Computed values

Q: What does r2SCAN, with faces that a learned potential relaxed and DFT didn't give for Fe₅As₄ (I4/m, #87)?
A: The formation energy of a 5 nm nanoparticle from MLIP-relaxed slabs (no DFT relaxation) is 0.039 eV atom⁻¹.

Q: What does r²SCAN give for NdYBI₂Br₆ (C2, #5)?
A: The V/N is 42.2 Å³ per atom.

Task: estimate the r²SCAN result for MgHf₅N₆ (C2/m, #12).
Answer: density 12.19 g/cc, E_hull (compound itself excluded from the hull) 22 meV per atom, E_coh 7.08 eV atom⁻¹ and D(E_F) 0.23 per eV per atom

Q: What does r²SCAN give for Ti₆Ru₇Al(32̄1̄2) (R3̄, #148)?
A: The work function is 4.57 eV.

Task: estimate the r²SCAN result for NiV3O6 (Ia-3).
Answer: density 5.10 g/cc, E_hull (compound itself excluded from the hull) 41 meV per atom, E_coh 5.92 eV atom⁻¹ and D(E_F) 0.52 per eV per atom

Q: What does r²SCAN give for FeNi₆Si (Fm3̄m, #225)?
A: The incompressibility is 223 GPa.

Task: estimate the r²SCAN result for Nd₅NSe₄(312̄) (C2/m, #12).
Answer: surface energy per unit area 0.63 J/m^2

Q: What does r2SCAN+U+rVV10 give for Ni₂TiRe₂TeO₁₄ (R3, #146)?
A: The E_form is -1.74 eV atom⁻¹.